Computed values

Calculations on the dissociation of adsorbed HCOOH into adsorbed HCOO and H on Ir(211) at an EtCp precoverage of 1.6 nm⁻² (surface cell area 1.82 nm²) with r2SCAN+rVV10//rev-vdW-DF2 (remark: not checked against measurements) yield a ΔrE for separately adsorbed species of -1.38 eV. Calculations on interstitial Li in alpha-quartz SiO2 (P3221) (charge +1, C2 symmetry, atom: the defect's Li, with 4 O and 2 Si as neighbours) with r²SCAN yield an Einstein frequency along the stiffest axis (all other atoms fixed) of 606 cm⁻¹, an Einstein wavenumber along the intermediate principal axis (all other atoms fixed) of 364 cm⁻¹ and an Einstein wavenumber along the softest principal axis (all other atoms fixed) of 300 cm⁻¹. Calculations on an O atom (bonded to 3 In and 1 Ga; to 2 In and 1 Ga without the defect; 3.54 Å from the defect) at interstitial H (charge +1; as a hydroxyl; nearest metals Ga at 2.5 Å, In at 2.5 Å, Ga at 2.7 Å, In at 2.7 Å and Ga at 3.0 Å) in amorphous InGaO_x (In/Ga = 3/1) with r²SCAN (remark: not checked against measurements; a learned potential made the glass; includes a lasting rearrangement of the glass; without the cell's charged background, about 0.2 eV higher per unit of positive charge; with the core hole its sign may differ) yield an initial-state O 1s core-level shift (CLS) from the mean O binding energy in the defect-free film of 0.35 eV and an initial-state chemical shift of the O 1s XPS binding energy from the same atom's defect-free value of 0.67 eV. Calculations on an O atom (bonded to 2 In and 2 Zn; 3.71 Å from the defect) at an O vacancy with one H 3.3 Å away (charge -1; as H on metal; the missing O was bonded to 3 In and 1 Zn; the metals nearest to the vacant site are In at 1.8 Å, In at 1.9 Å, In at 2.0 Å, In at 3.4 Å and In at 3.5 Å) in amorphous InZnO_x (In/Zn = 2/1) with r²SCAN (remark: such values missed their lab check; a learned potential made the glass; metals trap two of the electrons, and in HSE06 such forms are almost never as stable as charge +1) yield a ¹⁷O NMR quadrupolar coupling parameter C_Q of 3.39 MHz and an asymmetry parameter of the nuclear quadrupole interaction of 0.20. Calculations on the conversion of [Zn(H2O)6]²⁺ to dissolved [Zn(C2H6O7P2)(H2O)4] in water with uptake of one C2H6O7P2²⁻ and loss of 2 H2O (ligand, in any protonation state: 1-hydroxyethane-1,1-diphosphonate) with r2SCAN-D4/SMD//B3LYP-D4 with no outer waters (remark: the same calculation in ωB97M-V/SMD missed its lab check; the method's mean absolute error on like measurements is 10.1 log units) yield a log K for binding at 25 °C of 14.7. With PBE0-D3(BJ)//ωB97X-D3(BJ), we obtain for the addition channel of the gas-phase MoO2Br2 + H2S reaction leading to MoO(OH)(SH)Br2 (remark: not checked against measurements) a ΔH‡(298 K) relative to separated reactants on the singlet surface of 70.0 kJ/mol. Calculations on the gas-phase dissociative ionization e⁻ + HfCl2(NMe2) → HfCl2 + NMe2⁺ (rearranged) + 2 e⁻ with B2GP-PLYP-D3(BJ)//ωB97X-D3(BJ) (remark: not checked against measurements; spin-contaminated) yield a thermochemical threshold Eth(0 K) of 9.95 eV. With r²SCAN, we obtain for InSb (space group F-43m) doped with 2.3×10²⁰ cm⁻³ Be occupying 1.56% of the In sublattice (periodically arranged neutral dopants, cell fixed to the undoped r2SCAN+rVV10 one) (remark: the same calculation in HSE06 missed its lab check) a change in m_opt with SOC relative to without SOC (undoped host, RBA, matched hole density) of 20 %. With r²SCAN, we obtain for amorphous ZrSiO4 with one added Ni atom (total cell charge 0, mean over cells of the lowest-energy site) (remark: a learned potential made the glass) a Bader effective charge of Ni, positive for electron loss of 0.29 e and a total spin moment M_tot of 0.0 μ_B. With DD-PBE0 on HSE06 geometries, we obtain for the complex formed by a Cl atom occupying an O lattice site and a Sr atom occupying a Zr lattice site in m-zirconia (charge -2, spin 1/2, on the O site with 3 Zr at a mean 2.09 Å, about C1 symmetry, nucleus: O with 4 Zr at 2.11 to 2.40 Å, 2.14 Å from the atom with the most spin) a ¹⁷O isotropic hyperfine coupling constant of 2.43 MHz, a ¹⁷O dipolar hyperfine coupling T (A∥ = a_iso + 2T) of -5.77 MHz, an oxygen-17 quadrupole coupling constant (QCC) of 0.62 MHz and a Voronoi atomic spin population ρ of 0.065 electrons. With r2SCAN+rVV10, we obtain for a lone Sb ad-atom on Al(100) (remark: this method missed its lab check on barriers) a lowest hopping diffusion barrier of 0.758 eV. Calculations on rhenium interfacial diffusion at the coincidence-lattice interface of Mo(110) against Si3N4(0001) in its β phase (15:2 surface unit cells, twist angle 19.5°, in-plane strain in Si3N4 of 3.6% and 1.5%) with RPBE (remark: the same calculation in r2SCAN missed its lab check; an idealized interface) yield a relative energy of substitutional Re, referenced to the most stable Re state there of 0.00 eV, an energy of the Re–vacancy pair on the Mo lattice sites above the Re ground-state configuration there of 0.84 eV and an interstitial or interstitialcy Re defect energy, with the most stable Re state there as zero of 1.08 eV.